Computed values

DFT-LDA run on ZrSnS2Se2 (space group Cm), sheet, 1 layer (remark: doubtful: it includes the strain energy of another functional's geometry) finished: E_f = -0.85 eV atom⁻¹
PET-OMat-S (machine-learned potential) run on tetragonal BaPb3Ca4Te8 (space group I4/mmm) finished: E_f = -1.18 eV atom⁻¹
TPSS run on orthorhombic VO2 (space group Cmcm) (remark: doubtful: it includes the strain energy of another functional's geometry) finished: E_f = -2.30 eV atom⁻¹ [measured: V2O4 (α, P21/c): formation enthalpy = -341.1 kcal/mol, or -2.465 eV/atom (298 K)]
PET-OMat-S (machine-learned potential) run on monoclinic CuAg4Au3Al (space group Cm) finished: E_f = -0.11 eV atom⁻¹
DFT (PBEsol) run on chalcopyrite BeGeAs2 finished: E_f = -0.16 eV atom⁻¹
SevenNet-0 (machine-learned potential) run on tetragonal Ca4Co4BC3 (space group I4mm) finished: E_f = -0.17 eV atom⁻¹
TM run on SrRh2Bi2 (space group P21/m) (remark: doubtful: it includes the strain energy of another functional's geometry) finished: E_f = -0.40 eV atom⁻¹
DFT (PBEsol) run on hexagonal LiCo6Ge6 (space group P6/mmm) finished: E_f = -0.34 eV atom⁻¹